Simulation summary

Compound	Symmetry	Method	Formation energy [eV/atom]
BiSbSTe$_2$	P2/m, monoclinic	PET-OMat-S+D3(BJ) (machine-learned potential)	-0.27